amorphous Ag20Ga13Se67 by r2SCAN+rVV10 (remark: a learned potential made the glass) => density 5.530 g/cm^3, Young modulus 27.8 GPa, mean number of nearest neighbours 3.51, average bond length 2.568 Å, formation energy per atom (E_form) -0.176 eV/atom
amorphous Hf80Zr20 oxynitride with 41% N by r2SCAN+rVV10 (remark: a learned potential made the glass) => density 9.091 g/cm^3, Young modulus 154 GPa, average cation CN 5.92, average bond length 2.132 Å, formation energy per atom (E_form) -2.85 eV/atom
amorphous Co87B13 by r2SCAN (remark: a learned potential made the glass) => density 8.586 g/cm^3, mean number of nearest neighbours 12.4, average bond length 2.438 Å, formation energy per atom (E_form) 0.0663 eV/atom
amorphous Ta31Ge30Si24Nb15 oxide by r2SCAN+rVV10 (remark: a learned potential made the glass) => density 4.605 g/cm^3, Young modulus 62.6 GPa, average cation CN 4.69, average bond length 1.827 Å, formation energy per atom (E_form) -2.61 eV/atom
melt-quenched amorphous silicon boron strontium oxide (B/(Si+B+Sr) = 0.21, Sr/(Si+B+Sr) = 0.11) by r2SCAN+rVV10 (remark: a learned potential made the glass) => density 2.484 g/cm^3, Young modulus 61.4 GPa, average cation CN 4.09, average bond length 1.746 Å, formation energy per atom (E_form) -2.93 eV/atom
melt-quenched amorphous SiLaAlON (29.5 at.% Si, 6.7 at.% La, 5.9 at.% Al, 17.9 at.% O and 40 at.% N) by r2SCAN+rVV10 (remark: a learned potential made the glass) => density 3.712 g/cm^3, Young modulus 160 GPa, average cation CN 4.50, average bond length 1.966 Å, formation energy per atom (E_form) -1.80 eV/atom
melt-quenched amorphous S-Sb-As-Ge (12 at.% Sb, 8 at.% As and 7 at.% Ge, balance S) by r2SCAN+rVV10 (remark: a learned potential made the glass) => density 3.003 g/cm^3, Young modulus 14.2 GPa, mean number of nearest neighbours 2.37, average bond length 2.286 Å, formation energy per atom (E_form) -0.0954 eV/atom
melt-quenched amorphous indium tungsten silicon oxide (In0.79W0.13Si0.08O1.735) by r2SCAN+rVV10 (remark: a learned potential made the glass) => density 6.554 g/cm^3, Young modulus 91.5 GPa, average cation CN 5.42, average bond length 2.087 Å, formation energy per atom (E_form) -1.97 eV/atom
melt-quenched amorphous tantalum silicon hafnium oxide (Si/(Ta+Si+Hf) = 0.28, Hf/(Ta+Si+Hf) = 0.2) by r2SCAN+rVV10 (remark: a learned potential made the glass) => density 6.377 g/cm^3, Young modulus 86.5 GPa, average cation CN 5.16, average bond length 1.905 Å, formation energy per atom (E_form) -3.12 eV/atom
melt-quenched amorphous lanthanum titanium silicon oxide (Ti/(La+Ti+Si) = 0.29, Si/(La+Ti+Si) = 0.11) by r2SCAN+rVV10 (remark: a learned potential made the glass) => density 5.410 g/cm^3, Young modulus 87.8 GPa, average cation CN 6.39, average bond length 2.307 Å, formation energy per atom (E_form) -3.60 eV/atom
melt-quenched amorphous HfAlON (21.9 at.% Hf, 16.5 at.% Al, 48.1 at.% O and 13.6 at.% N) by r2SCAN+rVV10 (remark: a learned potential made the glass) => density 7.436 g/cm^3, Young modulus 158 GPa, average cation CN 5.44, average bond length 2.018 Å, formation energy per atom (E_form) -3.04 eV/atom
amorphous Hf65Al20Si15 oxynitride with 50% N by r2SCAN+rVV10 (remark: a learned potential made the glass) => density 8.026 g/cm^3, Young modulus 159 GPa, average cation CN 5.33, average bond length 2.040 Å, formation energy per atom (E_form) -2.49 eV/atom
melt-quenched amorphous IGTO (In:Sn:Ga = 50:43:7) by r2SCAN+rVV10 (remark: a learned potential made the glass) => density 6.694 g/cm^3, Young modulus 123 GPa, average cation CN 5.75, average bond length 2.108 Å, formation energy per atom (E_form) -1.80 eV/atom
melt-quenched amorphous aluminum zirconium hafnium yttrium oxide (Zr/(Al+Zr+Hf+Y) = 0.26, Hf/(Al+Zr+Hf+Y) = 0.1, Y/(Al+Zr+Hf+Y) = 0.05) by r2SCAN+rVV10 (remark: a learned potential made the glass) => density 4.734 g/cm^3, Young modulus 146 GPa, average cation CN 5.39, average bond length 1.981 Å, formation energy per atom (E_form) -3.42 eV/atom
melt-quenched amorphous Te-Sb-Ge (38 at.% Sb and 5 at.% Ge, balance Te) by r2SCAN+rVV10 (remark: a learned potential made the glass) => density 5.814 g/cm^3, Young modulus 20.1 GPa, mean number of nearest neighbours 2.75, average bond length 2.876 Å, formation energy per atom (E_form) 0.0165 eV/atom
melt-quenched amorphous Te-Si (49 at.% Si, balance Te) by r2SCAN+rVV10 (remark: a learned potential made the glass) => density 4.076 g/cm^3, Young modulus 26.8 GPa, mean number of nearest neighbours 2.99, formation energy per atom (E_form) 0.0512 eV/atom
melt-quenched amorphous S-Te-Sb-Ge (19 at.% Te, 18 at.% Sb and 5 at.% Ge, balance S) by r2SCAN+rVV10 (remark: a learned potential made the glass) => density 3.949 g/cm^3, Young modulus 18.2 GPa, average bond length 2.444 Å, formation energy per atom (E_form) -0.0743 eV/atom
melt-quenched amorphous Se-Ga-Ge (14 at.% Ga and 14 at.% Ge, balance Se) by r2SCAN+rVV10 (remark: a learned potential made the glass) => density 4.361 g/cm^3, Young modulus 17.9 GPa, mean number of nearest neighbours 2.68, average bond length 2.395 Å, formation energy per atom (E_form) -0.265 eV/atom
amorphous Hf94Nb6 oxide by r2SCAN+rVV10 (remark: a learned potential made the glass) => density 9.279 g/cm^3, Young modulus 159 GPa, average cation CN 6.56, average bond length 2.106 Å, formation energy per atom (E_form) -3.68 eV/atom
melt-quenched amorphous lanthanum aluminum silicon oxide (La0.85Al0.09Si0.06O1.53) by r2SCAN+rVV10 (remark: a learned potential made the glass) => density 5.896 g/cm^3, Young modulus 80.0 GPa, average cation CN 6.20, average bond length 2.396 Å, formation energy per atom (E_form) -3.62 eV/atom
melt-quenched amorphous lanthanum aluminum barium oxide (Al/(La+Al+Ba) = 0.29, Ba/(La+Al+Ba) = 0.1) by r2SCAN+rVV10 (remark: a learned potential made the glass) => density 5.435 g/cm^3, Young modulus 78.4 GPa, average cation CN 5.82, average bond length 2.364 Å, formation energy per atom (E_form) -3.52 eV/atom
melt-quenched amorphous Se-Ga (11 at.% Ga, balance Se) by r2SCAN+rVV10 (remark: a learned potential made the glass) => density 4.324 g/cm^3, Young modulus 14.6 GPa, average bond length 2.384 Å, formation energy per atom (E_form) -0.0847 eV/atom
melt-quenched amorphous silicon boron zirconium oxide (B/(Si+B+Zr) = 0.22, Zr/(Si+B+Zr) = 0.16) by r2SCAN+rVV10 (remark: a learned potential made the glass) => density 2.616 g/cm^3, Young modulus 60.5 GPa, average cation CN 4.01, average bond length 1.666 Å, formation energy per atom (E_form) -2.97 eV/atom
melt-quenched amorphous hafnium barium oxide (Ba/(Hf+Ba) = 0.43) by r2SCAN+rVV10 (remark: a learned potential made the glass) => density 7.235 g/cm^3, Young modulus 74.1 GPa, average cation CN 6.25, average bond length 2.396 Å, formation energy per atom (E_form) -3.53 eV/atom